| Compound | Space group | System | Functional | Remark | Result |
|---|---|---|---|---|---|
| LiCa2Si3 | Pnnm | r2SCAN structure, axes c < a < b | LAK + Boltzmann transport with a constant relaxation time | the same calculation in r2SCAN missed its lab check on Hall coefficients for a constant mean free path; so anisotropic that a polycrystal's value can lie far from the mean; numerically unsure, as it hardly conducts in one direction | ordinary R<sub>H</sub> (B ∥ a, B → 0, 295 K) 5.88 ×10⁻¹⁰ m³/C; normal Hall coefficient at 295 K (low field along b, negative for n-type conduction) 11.2 ×10⁻¹⁰ m³/C; low-field ordinary Hall coefficient R<sub>H</sub> at 295 K for B ∥ c 18.2 ×10⁻¹⁰ m³/C; low-field ordinary Hall constant at 295 K, averaged over field directions (positive if hole-like) 11.8 ×10⁻¹⁰ m³/C |
| methylated amorphous SiO2 (a model of SiOCH), with 2.8 Si-CH3 and 1.4 OH per nm² | - | reaction O-H* + HfCl4 → O-HfCl3* + HCl at a full inhibitor layer of acetic acid (bound by AcOH + OH* → C2H3O2* + H2O; 0.7 per nm²), 1.45 nm² cell, gas at 10 Pa | transition-state theory on r2SCAN+rVV10 | not checked against measurements; one patch of a glass that a learned potential made; the slab may have a lower form; with estimated vibrations | k<sub>B</sub> T² d ln k/dT for the reaction from the adsorbed state at 250 °C 1.26 eV; log10(A / s⁻¹) for the reaction from the adsorbed state at 250 °C 13.1; log k (base 10, k in s⁻¹) for the surface reaction from the adsorbed state at 250 °C 0.9; log10(k_−1/s⁻¹) for the reverse step at 250 °C 9.9; Arrhenius activation energy for desorption of the gaseous product at 250 °C 0.17 eV; log10 of the attempt frequency for desorption of the volatile product in s⁻¹ at 250 °C 14.0 |
| EtSH adsorbed on Si(100)-(2×1), with one OH and one H on each dimer, and every OH on the same side of the row | - | coverage 0.85 per nm², intact | rev-vdW-DF2//r2SCAN+rVV10 | not checked against measurements | adsorbate binding energy E<sub>b</sub> (more negative = stronger binding) -0.55 eV |
| Zn on Sn's site in free-standing monolayer SnSe (puckered) | - | - | rev-vdW-DF2 | - | favoured charge state q for E<sub>F</sub> in the middle of the gap 0.00 e |
| bare W(110) slab | - | reaction Ru(EtCp)2 → C14H17Ru* + H* (by C-H scission; Ru(EtCp)2 = bis(ethylcyclopentadienyl)ruthenium) at a full inhibitor layer of butylphosphonic acid (bound by BuPO3H2 → PC4H10O3* + ½ H2; 5.4 per nm²), less one molecule per cell,, 1.48 nm² cell | r2SCAN+rVV10 | not checked against measurements; an unconfirmed saddle; the reference layer relaxed to a lower form | TS energy relative to separated reactants 1.36 eV; E<sub>a</sub> from the adsorbed state 1.94 eV; ΔE<sub>TS</sub> = E<sub>TS</sub>(with inhibitor) − E<sub>TS</sub>(without inhibitor), best site on each surface 5.39 eV |
| Al(CH<sub>3</sub>)<sub>3</sub> on Cp-covered NiAl(110) (mixed Al/Ni termination, initially 3.7 Cp ligands per nm²) | - | 1.64 nm² cell | RPBE//rev-vdW-DF2 | the same calculation in rev-vdW-DF2 missed its lab check on clean surfaces; it may split as it lands | adsorption energy ΔE<sub>ads</sub> (exothermic negative) 0.13 eV |
| isolated system of one neutral cadmium atom and one neutral thallium atom | - | lowest electronic state found, relative to the separate atoms | scalar-relativistic LDA | not checked against measurements | potential energy of interaction with the atoms 0.4 Å apart 8512.6 eV; potential energy of interaction with the atoms 0.45 Å apart 5945.3 eV; potential energy of interaction with the atoms 0.5 Å apart 4296.1 eV; potential energy of interaction with the atoms 0.6 Å apart 2406.5 eV; potential energy of interaction with the atoms 0.7 Å apart 1392.1 eV; potential energy of interaction with the atoms 0.8 Å apart 827.6 eV |
| gas-phase reaction SnH3(NHtBu) → SnH2 + tBuNH2 | - | - | PBE0-D3(BJ) | not checked against measurements | single-step enthalpy barrier at 298 K 182.6 kJ/mol; one-step entropy change on activation at 298 K and 1 bar 1 J/(mol K) |
| 2H-phase WSe<sub>2</sub> (P63/mmc) with 4.17% Ta-for-W substitution (dopant concentration 6.7×10²⁰ cm⁻³) | - | bulk layered crystal, periodic array of neutral dopants, at the undoped r2SCAN+rVV10 lattice, no spin-orbit coupling | TASK on r2SCAN+rVV10 geometries | not checked against measurements; the sampled k-points may miss some valleys | E<sub>V</sub> − E<sub>F</sub> (undoped host with the same number of holes in jellium) 0.300 eV |
| gas-phase dissociative ionization e⁻ + Ir(NMe2)2 → Ir(NMe2) + NMe2⁺ + 2 e⁻ | - | - | B2GP-PLYP-D3(BJ)//ωB97X-D3(BJ) | not checked against measurements; a ground state's spin is unsure; the ion is taken intact, though it has a lower isomer | thermochemical threshold at 0 K 12.34 eV |
| a vacancy of W in free-standing monolayer WS2 (2H) under 2% biaxial compression | - | - | HSE06 | the spin is unsure; may be a broken-symmetry spin state; such sites, shapes and spins missed their lab check | spin magnetic moment per supercell, charge state -2 0.0 Bohr magnetons |
| a-Si<sub>3</sub>N<sub>4</sub> surface model with 4.3 NH<sub>2</sub> sites and 4.3 NH sites per nm² | - | etch step (*N)2SiF2 + H2O(g) → (*N)SiF2(OH) + *NH (H2O breaking the Si-N back bond; once the site has reacted with 1 HF), at the Si that starts bonded to F at 1.59, F at 1.61, N at 1.73 and N at 1.75 Å, whose 1.73 Å bond breaks, 1.16 nm² cell | rev-vdW-DF2//r2SCAN+rVV10 | r2SCAN+rVV10 missed its lab check on barriers; its edge-sharing tetrahedra may be unusually reactive; one patch of a glass that a learned potential made; one site of one small amorphous model; the surface is metastable, as it has a lower form | energy barrier from the adsorbed reactants to the transition state 1.55 eV; barrier height relative to the separated reactants 1.13 eV; reverse activation barrier 0.41 eV |
| gaseous V(O)Me3 | - | name: trimethyloxovanadium | binary-encounter-Bethe (BEB) theory on Hartree-Fock orbitals with an ωB97M-V threshold | not checked against measurements; Hartree-Fock's electronic state may differ from DFT's | maximum total ionisation cross section by electron impact 13.9 Å²; energy of the electron-impact ionisation cross-section maximum 78 eV |
| wurtzite zinc oxide | P6<sub>3</sub>mc | Ni incorporated on the Zn sublattice, charge +1, spin 3/2, about C3v symmetry, nucleus: Ni with 4 O at 1.86 to 1.87 Å, part of the defect and with the most spin | r2SCAN on HSE06 geometries | transition-metal guests' couplings missed their lab check; the orbital term is left out, and may be large | b(⁶¹Ni) (A∥ = a<sub>iso</sub> + 2b) 1.24 MHz |
| Ta in place of one Si atom 3.1 Å below the Ni-terminated δ-Ni2Si(100) surface | - | axes b < a < c | BEEF-vdW on rescaled rev-vdW-DF2 geometries | the same calculation in rev-vdW-DF2 missed its lab check on pure metals; the clean slab may be magnetic | substitution energy E<sub>sub</sub> (Ta on the Si site, elemental solid reference states) 1.61 eV |
| polar orthorhombic (Pca21) Hf0.5Zr0.5O2 with Sb on 12.5% of the cation sites and compensating vacancies on 3.12% of the O sites | - | stress-free, one quasi-random Hf14Zr14Sb4O62 cell, single domain, axis 1 the long one and 3 along the polarization as counted from fluorite | r2SCAN | not checked against measurements | e31 piezoelectric coefficient -2.53 C m⁻²; e32 piezoelectric coefficient -2.61 C m⁻²; e15 piezoelectric coefficient -0.94 C m⁻²; e24 piezoelectric coefficient 0.73 C m⁻² |
| amorphous HfO2 with 6.7 OH per nm² | - | bis(ethylcyclopentadienyl)ruthenium adsorbed on a full inhibitor layer of butylphosphonic acid (bound by BuPO3H2 + OH* → PC4H10O3* + H2O; 3.3 per nm²), less one molecule per cell,, 1.19 nm² cell | rev-vdW-DF2//r2SCAN+rVV10 | not checked against measurements; one patch of a glass that a learned potential made | non-dissociative adsorption energy (negative if bound) -1.17 eV |
| gaseous ZnMe(CF3) | - | name: methyl(trifluoromethyl)zinc | ωB97X-D3(BJ) | - | zero-point energy 1.334 eV |
| amorphous InGa<sub>3</sub>Zn<sub>2</sub>O<sub>8</sub> capped with amorphous HfO<sub>2</sub> | - | O atom (bonded to 1 Ga at 1.75 Å, 1 Zn at 2.00 Å and 1 In at 2.08 Å; 3.0 Å from the defect's centre; 1.8 Å into the amorphous InGa3Zn2O8 from the interface) at an O vacancy with added F (charge +1; 0.8 Å into the amorphous InGa3Zn2O8 from the interface) in a stack | HSE06 ΔSCF | atoms' shifts narrowly missed their lab check; one small model of the interface; includes a wider rearrangement of the stack | O 1s BE shift vs. the same atom without the defect 0.43 eV |
| 3C-SiC (space group F-43m) doped with 1.8×10²¹ cm⁻³ Sn occupying 3.7% of the C sites | - | periodic array of neutral dopants, at the undoped r2SCAN lattice, no spin-orbit coupling | HSE06 on r2SCAN geometries | not checked against measurements; the valence band edge is ill-defined | mean energy of the Sn p level in the valence band (above the valence band edge) -0.11 eV; bottom of the Sn p level in the valence band (above the valence band edge) -0.17 eV; top of the Sn p level in the valence band (above the valence band edge) -0.07 eV; filling of the Sn p level in the valence band 100 %; share on Sn of the Sn p level in the valence band 42 % |
| the gas-phase addition OsO4 + SiH4 → OsH(O)3(SiH3O) | - | - | CCSD(T)//ωB97X-D3(BJ) | not checked against measurements; its basis overbinds saddles with such heavy atoms, so the barrier is probably too low | enthalpic barrier at 298 K from infinitely separated reactants along the singlet reaction path 130.3 kJ/mol |
| hydroxylated monoclinic ZrO2(001), with 7.5 bridging OH per nm² | - | reaction O-H* + HfCp(NMe2)3 → O-Hf(C5H5)(NMe2)2* + HNMe2 (first ligand exchange), 1.07 nm² cell | r2SCAN+rVV10 | a ligand has slipped in that state | ΔE<sub>ZPE</sub> for reactant adsorption before reaction 0.01 eV |
| bare Ru(0001) | - | reaction Ru(dmbd)(CO)3 → C9H9O3Ru* + H* (by C-H scission; Ru(dmbd)(CO)3 = tricarbonyl(2,3-dimethylbutadiene)ruthenium) at a full inhibitor layer of 3-hexyne (bound by hexyne → C6H9* + ½ H2; 3.2 per nm²), less one molecule per cell,, 1.57 nm² cell | r2SCAN+rVV10 | not checked against measurements | TS energy relative to separated reactants 0.73 eV; E<sub>a</sub> from the adsorbed state 1.28 eV; ΔE<sub>TS</sub> = E<sub>TS</sub>(with inhibitor) − E<sub>TS</sub>(without inhibitor), best site on each surface 4.59 eV |
| single gas-phase pair of neutral Br atoms | - | lowest electronic state found, relative to the separate atoms | scalar-relativistic MP2 | not checked against measurements | potential energy of interaction with the atoms 2 Å apart -1.361 eV; potential energy of interaction with the atoms 2.2 Å apart -2.210 eV |